First-principles data

Ir$_2$Ca$_3$B(100) surface (#15), film 13.4 angstroms in thickness | HSE | computed VBM–CBM gap 0.00 eV